Simulation summary

* α-cristobalite SiO2(101) with 4.9 single silanols per nm², N atom (in C10H23MoN3; bonded to C and Mo; accepting an H bond from O; one of 2 alike) of the adsorbed product of the step O-Mo(NtBu)2(NMe2)* + O → O-Mo(NtBu)2(NMeCH2)* + OH (earlier: Mo(NtBu)2(NMe2)2 binds at O-H and loses NMe2 as HNMe2), coverage 0.61 per nm²: r²SCAN+rVV10 (remark: the product may have lower forms) interatomic distance between bonded N and C atoms 1.45 angstrom, interatomic distance between bonded N and Mo atoms 1.78 angstrom, length of the hydrogen bond accepted from oxygen, measured between H and the acceptor 1.75 angstrom, vertical distance above the highest heavy atom of the adsorbate-free surface 1.8 angstrom
* hydroxylated monoclinic HfO2 (-111) facet with 2.3 terminal OH and 2.3 μ-OH groups per nm², N atom (in C3H9HfNO; bonded to 2 C and Hf) of the adsorbed product of the step (O)2Hf(NEtMe)2* + H2O → (O)2Hf(NEtMe)(OH)* + HNEtMe (earlier: Hf(NEtMe)4 binds at O-H and loses NEtMe as HNEtMe, then the grafted group loses NEtMe as HNEtMe to another O-H), adsorbate coverage of 0.76 per nm²: r²SCAN+rVV10 (remark: the product may have lower forms) interatomic distance between bonded N and C atoms 1.45 angstrom, interatomic distance between bonded N and Hf atoms 2.02 angstrom, vertical distance above the highest heavy atom of the adsorbate-free surface 2.4 angstrom